First-principles data

Q: What does r2SCAN meta-GGA give for Mo3Al (space group No. 223) (Cr3Si-type structure, in shear on (011) along [100], other stresses relaxed) (remark: this method missed its lab check)?
A: The theoretical shear strength at the first true-stress peak is 24.6 GPa and the normalized ideal shear strength τ_max/G is 0.220.

Task: estimate the r2SCAN + one-dimensional multiphonon theory with HSE06 coupling result for Pt substituting for Zn (PtZn) in B4 ZnO (net spin 0 μB at charge 0 and 1 μB at charge -1, in a metastable form at charge 0) (remark: one charge would lose its carrier to a band; other routes probably dominate; such values missed their lab check badly, and real capture can be far faster).
Answer: direct nonradiative multiphonon hole capture cross section at T = 300 K, initial charge state -1 5.5e-20 cm²

Task: estimate the LAK on r2SCAN geometries result for a Ga atom (bonded to 4 O; to 5 O without the defect; 2.29 Å from the defect) at an O vacancy holding one H (charge +1; as H on metal; the missing O was bonded to 3 Ga; nearest metals Ga at 1.7 Å, Ga at 1.9 Å, Ga at 2.3 Å, Ga at 3.0 Å and Ga at 3.7 Å) in amorphous Ga2O3 (remark: such values missed their lab check; a learned potential made the glass).
Answer: C_Q (e²qQ/h) of ⁷¹Ga 11.6 MHz

Task: estimate the optB88-vdW on rev-vdW-DF2 geometries result for an ordered monolayer of the carboxylic acid C19H38O2 (R-COOH → RCOO* + H*, R = octadecyl, H* on a surface anion) on clean rutile GeO2(110) (4.2 molecules per nm², 3 per cell) (remark: this kind of calculation missed its lab check; sensitive to the slab's thickness; such changes were mostly too negative).
Answer: vacuum level shift ΔE_vac on coating, excluding band bending -1.70 eV